With LAK on r2SCAN geometries, we obtain for a Zn atom (bonded to 5 O; 3.96 Å from the defect) at an O vacancy (charge +2; the missing O was bonded to 2 In and 2 Zn; nearest metals In at 2.2 Å, Zn at 2.5 Å, Zn at 2.5 Å, Zn at 2.9 Å and Zn at 3.2 Å) in amorphous In-Ga-Zn oxide (In:Ga:Zn = 5:1:6) (remark: such values missed their lab check; a learned potential made the glass; includes a lasting rearrangement of the glass) a nuclear quadrupole coupling constant C_Q of ⁶⁷Zn of -8.6 MHz.
Calculations on a Zn atom (bonded to 4 O; to 5 O without the defect; 2.27 Å from the defect) at an O vacancy holding one H (charge +1; as H on metal; the missing O was bonded to 1 Ga and 3 Zn; nearest metals Ga at 1.7 Å, Zn at 2.0 Å, Zn at 2.3 Å, Zn at 2.4 Å and Zn at 3.4 Å) in amorphous ternary oxide containing gallium and zinc in a mole ratio of 1 to 5 with HSE06 on r2SCAN geometries (remark: such values missed their lab check; a learned potential made the glass) yield a nuclear quadrupole coupling constant C_Q of ⁶⁷Zn of -30.6 MHz.